Computed values

Hf$_{2}$InN (R3m) by PET-OMat-S (machine-learned potential) -> arithmetic mean of the Voigt and Reuss shear moduli 81.38 GPa, isotropic Young's modulus in the Voigt–Reuss–Hill (VRH) scheme 204.5 GPa, elastic stiffness constant C$_{11}$ 258.9 GPa, elastic stiffness constant C$_{12}$ 83.51 GPa, elastic stiffness constant C$_{13}$ 86.16 GPa, elastic stiffness constant C$_{33}$ 232.1 GPa
NiAgCu3 (R3m) by EAM (force field) -> arithmetic mean of the Voigt and Reuss shear moduli 28.36 GPa, isotropic Young's modulus in the Voigt–Reuss–Hill (VRH) scheme 78.78 GPa, elastic stiffness constant C$_{11}$ 157.9 GPa, elastic stiffness constant C$_{12}$ 93.00 GPa, elastic stiffness constant C$_{13}$ 87.24 GPa, elastic stiffness constant C$_{33}$ 220.5 GPa
Ga$_{5}$P$_{2}$Sb$_{3}$ (R3m) by PBEsol -> arithmetic mean of the Voigt and Reuss shear moduli 36.46 GPa, isotropic Young's modulus in the Voigt–Reuss–Hill (VRH) scheme 91.10 GPa, elastic stiffness constant C$_{11}$ 113.6 GPa, elastic stiffness constant C$_{12}$ 35.25 GPa, elastic stiffness constant C$_{13}$ 29.99 GPa, elastic stiffness constant C$_{33}$ 127.8 GPa
Zr$_{2}$Mo$_{3}$Ge$_{4}$ (P2$_{1}$/c) by PET-OMat-S (machine-learned potential) -> arithmetic mean of the Voigt and Reuss shear moduli 72.11 GPa, isotropic Young's modulus in the Voigt–Reuss–Hill (VRH) scheme 188.1 GPa, ν (Hill average) 0.304, polycrystalline longitudinal elastic wave velocity v$_{l}$ 5.545 km s⁻¹, isotropic aggregate V$_{S}$ 2.942 km s⁻¹, Debye temperature from elastic wave velocities 381.8 K
Hg$_{3}$ZnSe$_{2}$Te$_{2}$ (R3m) by Stillinger-Weber (force field) -> arithmetic mean of the Voigt and Reuss shear moduli 16.79 GPa, isotropic Young's modulus in the Voigt–Reuss–Hill (VRH) scheme 45.18 GPa, elastic stiffness constant C$_{11}$ 68.55 GPa, elastic stiffness constant C$_{12}$ 36.46 GPa, elastic stiffness constant C$_{13}$ 36.74 GPa, elastic stiffness constant C$_{33}$ 83.10 GPa
NiPdIr4Si4 (C2/m, monoclinic) by SevenNet-l3i5 (machine-learned potential) -> arithmetic mean of the Voigt and Reuss shear moduli 38.71 GPa, isotropic Young's modulus in the Voigt–Reuss–Hill (VRH) scheme 108.6 GPa, frequency of the highest optical mode at Γ in the computed cell 408.1 1/cm, enthalpy of mixing ΔH$_{mix}$ from the P$\bar{3}$m1 end members NiIr$_{2}$Si$_{2}$ and PdIr$_{2}$Si$_{2}$ 17.35 meV atom⁻¹, ν (Hill average) 0.403, polycrystalline longitudinal elastic wave velocity v$_{l}$ 4.452 km s⁻¹
Ti$_{8}$C$_{2}$N (C2/m) by MACE-MPA-0 (machine-learned potential) -> arithmetic mean of the Voigt and Reuss shear moduli 81.12 GPa, isotropic Young's modulus in the Voigt–Reuss–Hill (VRH) scheme 207.5 GPa, ν (Hill average) 0.279, polycrystalline longitudinal elastic wave velocity v$_{l}$ 7.551 km s⁻¹, isotropic aggregate V$_{S}$ 4.181 km s⁻¹, Debye temperature from elastic wave velocities 579.6 K
RuRhCoNi$_{2}$ (Cm) by PET-OMat-S (machine-learned potential) -> arithmetic mean of the Voigt and Reuss shear moduli 103.5 GPa, isotropic Young's modulus in the Voigt–Reuss–Hill (VRH) scheme 264.5 GPa, frequency of the highest optical mode at Γ in the computed cell 250.2 1/cm, enthalpy of mixing ΔH$_{mix}$ from the Cm end members RuRhCo$_{3}$ and RuRhNi$_{3}$ 7.855 meV atom⁻¹, ν (Hill average) 0.278, polycrystalline longitudinal elastic wave velocity v$_{l}$ 5.669 km s⁻¹
AgPt$_{3}$Au$_{4}$Al$_{8}$ (P1) by PET-OMat-S (machine-learned potential) -> arithmetic mean of the Voigt and Reuss shear moduli 37.17 GPa, isotropic Young's modulus in the Voigt–Reuss–Hill (VRH) scheme 100.3 GPa, frequency of the highest optical mode at Γ in the computed cell 341.9 1/cm, ν (Hill average) 0.349, polycrystalline longitudinal elastic wave velocity v$_{l}$ 3.932 km s⁻¹, isotropic aggregate V$_{S}$ 1.896 km s⁻¹
Ta$_{5}$NbTe$_{8}$ (Pm) by PET-OMat-S (machine-learned potential) -> arithmetic mean of the Voigt and Reuss shear moduli 32.58 GPa, isotropic Young's modulus in the Voigt–Reuss–Hill (VRH) scheme 82.91 GPa, frequency of the highest optical mode at Γ in the computed cell 229.7 1/cm, enthalpy of mixing ΔH$_{mix}$ from the P63/m end members Nb$_{3}$Te$_{4}$ and Ta$_{3}$Te$_{4}$ 0.183 meV atom⁻¹, ν (Hill average) 0.272, polycrystalline longitudinal elastic wave velocity v$_{l}$ 3.390 km s⁻¹
MgIn$_{2}$SnO$_{6}$ (R3) by MACE-MPA-0 (machine-learned potential) -> arithmetic mean of the Voigt and Reuss shear moduli 68.64 GPa, isotropic Young's modulus in the Voigt–Reuss–Hill (VRH) scheme 177.7 GPa, elastic stiffness constant C$_{11}$ 259.7 GPa, elastic stiffness constant C$_{12}$ 119.1 GPa, elastic stiffness constant C$_{13}$ 86.83 GPa, elastic stiffness constant C$_{33}$ 206.9 GPa
Pt$_{8}$Au (Immm) by PET-OMAD-S (machine-learned potential) -> arithmetic mean of the Voigt and Reuss shear moduli 38.26 GPa, isotropic Young's modulus in the Voigt–Reuss–Hill (VRH) scheme 109.2 GPa, ν (Hill average) 0.427, polycrystalline longitudinal elastic wave velocity v$_{l}$ 3.743 km s⁻¹, isotropic aggregate V$_{S}$ 1.339 km s⁻¹, Debye temperature from elastic wave velocities 182.9 K
Hf4ZrCo5 (P4/mmm) by MACE-MPA-0 (machine-learned potential) -> arithmetic mean of the Voigt and Reuss shear moduli 45.98 GPa, isotropic Young's modulus in the Voigt–Reuss–Hill (VRH) scheme 124.2 GPa, elastic stiffness constant C$_{11}$ 206.2 GPa, elastic stiffness constant C$_{12}$ 107.8 GPa, elastic stiffness constant C$_{13}$ 107.7 GPa, elastic stiffness constant C$_{33}$ 193.6 GPa
Pt$_{6}$Ni$_{2}$Al (C2/m) by PET-OMat-S (machine-learned potential) -> arithmetic mean of the Voigt and Reuss shear moduli 72.03 GPa, isotropic Young's modulus in the Voigt–Reuss–Hill (VRH) scheme 194.5 GPa, ν (Hill average) 0.350, polycrystalline longitudinal elastic wave velocity v$_{l}$ 4.297 km s⁻¹, isotropic aggregate V$_{S}$ 2.064 km s⁻¹, Debye temperature from elastic wave velocities 284.3 K
Y$_{6}$C$_{2}$N (C2/m) by PET-MAD-S 1.6 (machine-learned potential) -> arithmetic mean of the Voigt and Reuss shear moduli 27.70 GPa, isotropic Young's modulus in the Voigt–Reuss–Hill (VRH) scheme 71.33 GPa, ν (Hill average) 0.287, polycrystalline longitudinal elastic wave velocity v$_{l}$ 4.465 km s⁻¹, isotropic aggregate V$_{S}$ 2.439 km s⁻¹, Debye temperature from elastic wave velocities 286.3 K
Sc$_{8}$PdCu$_{2}$ (C2/m) by PET-MAD-S 1.6 (machine-learned potential) -> arithmetic mean of the Voigt and Reuss shear moduli 32.71 GPa, isotropic Young's modulus in the Voigt–Reuss–Hill (VRH) scheme 84.59 GPa, ν (Hill average) 0.293, polycrystalline longitudinal elastic wave velocity v$_{l}$ 5.064 km s⁻¹, isotropic aggregate V$_{S}$ 2.740 km s⁻¹, Debye temperature from elastic wave velocities 332.3 K
ZrVN$_{2}$ (P3m1) by PET-OMAD-S (machine-learned potential) -> arithmetic mean of the Voigt and Reuss shear moduli 125.5 GPa, isotropic Young's modulus in the Voigt–Reuss–Hill (VRH) scheme 324.5 GPa, elastic stiffness constant C$_{11}$ 405.5 GPa, elastic stiffness constant C$_{12}$ 170.2 GPa, elastic stiffness constant C$_{13}$ 205.3 GPa, elastic stiffness constant C$_{33}$ 381.4 GPa
Ru$_{4}$IrRh$_{3}$Co$_{6}$ (Pm) by PET-OMat-S (machine-learned potential) -> arithmetic mean of the Voigt and Reuss shear moduli 125.7 GPa, isotropic Young's modulus in the Voigt–Reuss–Hill (VRH) scheme 313.7 GPa, frequency of the highest optical mode at Γ in the computed cell 256.3 1/cm, enthalpy of mixing ΔH$_{mix}$ from the R3m end members Ru$_{2}$Rh$_{2}$Co$_{3}$ and Ru$_{2}$Ir$_{2}$Co$_{3}$ -1.730 meV atom⁻¹, ν (Hill average) 0.248, polycrystalline longitudinal elastic wave velocity v$_{l}$ 5.691 km s⁻¹
BaYNO (Pca2$_{1}$) by SevenNet-0+D3(BJ) (machine-learned potential) -> arithmetic mean of the Voigt and Reuss shear moduli 18.13 GPa, isotropic Young's modulus in the Voigt–Reuss–Hill (VRH) scheme 49.89 GPa, ν (Hill average) 0.376, polycrystalline longitudinal elastic wave velocity v$_{l}$ 4.269 km s⁻¹, isotropic aggregate V$_{S}$ 1.905 km s⁻¹, Debye temperature from elastic wave velocities 230.9 K
InGaAlTe$_{3}$ (Cm) by SevenNet-l3i5+D3(BJ) (machine-learned potential) -> arithmetic mean of the Voigt and Reuss shear moduli 9.44 GPa, isotropic Young's modulus in the Voigt–Reuss–Hill (VRH) scheme 24.49 GPa, frequency of the highest optical mode at Γ in the computed cell 346.5 1/cm, enthalpy of mixing ΔH$_{mix}$ from the C2/m end members Ga$_{2}$AlTe$_{3}$ and In$_{2}$AlTe$_{3}$ 7.773 meV atom⁻¹, ν (Hill average) 0.297
Mg$_{2}$GeO$_{4}$ (P$\bar{3}$m1) by HSE06 -> arithmetic mean of the Voigt and Reuss shear moduli 65.25 GPa, isotropic Young's modulus in the Voigt–Reuss–Hill (VRH) scheme 165.2 GPa, elastic stiffness constant C$_{11}$ 176.0 GPa, elastic stiffness constant C$_{12}$ 77.06 GPa, elastic stiffness constant C$_{13}$ 61.00 GPa, elastic stiffness constant C$_{33}$ 341.7 GPa [lab value: Mg2GeO4 (spinel, Fd-3m): shear modulus 110 GPa (single crystal, 298 K)]
SrMgAg (P4/nmm) by PET-OMat-S (machine-learned potential) -> arithmetic mean of the Voigt and Reuss shear moduli 13.89 GPa, isotropic Young's modulus in the Voigt–Reuss–Hill (VRH) scheme 35.66 GPa, elastic stiffness constant C$_{11}$ 40.38 GPa, elastic stiffness constant C$_{12}$ 19.60 GPa, elastic stiffness constant C$_{13}$ 21.28 GPa, elastic stiffness constant C$_{33}$ 42.49 GPa
Sn2GeSi3N8 (Cc) by PBEsol -> arithmetic mean of the Voigt and Reuss shear moduli 81.45 GPa, isotropic Young's modulus in the Voigt–Reuss–Hill (VRH) scheme 210.8 GPa, frequency of the highest optical mode at Γ in the computed cell 977.9 1/cm, enthalpy of mixing ΔH$_{mix}$ from the Cc end members Ge$_{3}$Si$_{3}$N$_{8}$ and Sn$_{3}$Si$_{3}$N$_{8}$ -22.60 meV atom⁻¹, ν (Hill average) 0.294, Vickers hardness H$_{V}$ from an empirical formula 12.30 GPa
Mg3PdAl (Pmmn) by PET-MAD-S 1.6 (machine-learned potential) -> arithmetic mean of the Voigt and Reuss shear moduli 28.01 GPa, isotropic Young's modulus in the Voigt–Reuss–Hill (VRH) scheme 73.30 GPa, frequency of the highest optical mode at Γ in the computed cell 346.5 1/cm, ν (Hill average) 0.308, polycrystalline longitudinal elastic wave velocity v$_{l}$ 5.315 km s⁻¹, isotropic aggregate V$_{S}$ 2.797 km s⁻¹
CaTi$_{2}$In$_{2}$Ga$_{2}$ (Imm2) by PET-OMat-S (machine-learned potential) -> arithmetic mean of the Voigt and Reuss shear moduli 37.71 GPa, isotropic Young's modulus in the Voigt–Reuss–Hill (VRH) scheme 95.43 GPa, frequency of the highest optical mode at Γ in the computed cell 249.6 1/cm, enthalpy of mixing ΔH$_{mix}$ from the I4/mmm end members CaTi$_{2}$Ga$_{4}$ and CaTi$_{2}$In$_{4}$ 28.56 meV atom⁻¹, ν (Hill average) 0.266, polycrystalline longitudinal elastic wave velocity v$_{l}$ 4.479 km s⁻¹
FeCo$_{3}$Ni$_{3}$ (R3m) by MACE-MPA-0 (machine-learned potential) -> arithmetic mean of the Voigt and Reuss shear moduli 91.21 GPa, isotropic Young's modulus in the Voigt–Reuss–Hill (VRH) scheme 236.3 GPa, elastic stiffness constant C$_{11}$ 340.7 GPa, elastic stiffness constant C$_{12}$ 130.8 GPa, elastic stiffness constant C$_{13}$ 103.0 GPa, elastic stiffness constant C$_{33}$ 374.9 GPa
ZnInPO (Pmc21) by SevenNet-l3i5 (machine-learned potential) -> arithmetic mean of the Voigt and Reuss shear moduli 24.19 GPa, isotropic Young's modulus in the Voigt–Reuss–Hill (VRH) scheme 65.62 GPa, frequency of the highest optical mode at Γ in the computed cell 363.0 1/cm, ν (Hill average) 0.356, polycrystalline longitudinal elastic wave velocity v$_{l}$ 4.577 km s⁻¹, isotropic aggregate V$_{S}$ 2.163 km s⁻¹
TiV3C2AsP (Cm) by PET-OMat-S (machine-learned potential) -> arithmetic mean of the Voigt and Reuss shear moduli 116.3 GPa, isotropic Young's modulus in the Voigt–Reuss–Hill (VRH) scheme 290.6 GPa, frequency of the highest optical mode at Γ in the computed cell 636.0 1/cm, enthalpy of mixing ΔH$_{mix}$ from the P3m1 end members TiV$_{3}$C$_{2}$P$_{2}$ and TiV$_{3}$C$_{2}$As$_{2}$ 7.538 meV atom⁻¹, ν (Hill average) 0.249, polycrystalline longitudinal elastic wave velocity v$_{l}$ 7.766 km s⁻¹
Ta$_{3}$Nb$_{2}$Au (Cmmm) by SevenNet-l3i5 (machine-learned potential) -> arithmetic mean of the Voigt and Reuss shear moduli 24.08 GPa, isotropic Young's modulus in the Voigt–Reuss–Hill (VRH) scheme 69.27 GPa, frequency of the highest optical mode at Γ in the computed cell 168.0 1/cm, enthalpy of mixing ΔH$_{mix}$ from the Cmmm end members Nb$_{5}$Au and Ta$_{5}$Au -0.833 meV atom⁻¹, ν (Hill average) 0.439, polycrystalline longitudinal elastic wave velocity v$_{l}$ 3.960 km s⁻¹
CdAl4SbP3Se (Pm) by PET-OMAD-S (machine-learned potential) -> arithmetic mean of the Voigt and Reuss shear moduli 31.30 GPa, isotropic Young's modulus in the Voigt–Reuss–Hill (VRH) scheme 81.37 GPa, frequency of the highest optical mode at Γ in the computed cell 434.0 1/cm, ν (Hill average) 0.300, polycrystalline longitudinal elastic wave velocity v$_{l}$ 5.461 km s⁻¹, isotropic aggregate V$_{S}$ 2.919 km s⁻¹
Ga$_{5}$As$_{4}$Sb (I$\bar{4}$) by PET-OMat-S+D3(BJ) (machine-learned potential) -> arithmetic mean of the Voigt and Reuss shear moduli 37.84 GPa, isotropic Young's modulus in the Voigt–Reuss–Hill (VRH) scheme 94.35 GPa, elastic stiffness constant C$_{11}$ 104.9 GPa, elastic stiffness constant C$_{12}$ 36.44 GPa, elastic stiffness constant C$_{13}$ 44.96 GPa, elastic stiffness constant C$_{33}$ 96.44 GPa
Nb$_{3}$Hf$_{2}$VGeSi$_{2}$ (Amm2) by SevenNet-l3i5 (machine-learned potential) -> arithmetic mean of the Voigt and Reuss shear moduli 53.38 GPa, isotropic Young's modulus in the Voigt–Reuss–Hill (VRH) scheme 143.4 GPa, frequency of the highest optical mode at Γ in the computed cell 375.2 1/cm, enthalpy of mixing ΔH$_{mix}$ from the P$\bar{6}$2m end members Nb$_{3}$Hf$_{3}$GeSi$_{2}$ and Nb$_{3}$V$_{3}$GeSi$_{2}$ -18.71 meV atom⁻¹, ν (Hill average) 0.343, polycrystalline longitudinal elastic wave velocity v$_{l}$ 5.054 km s⁻¹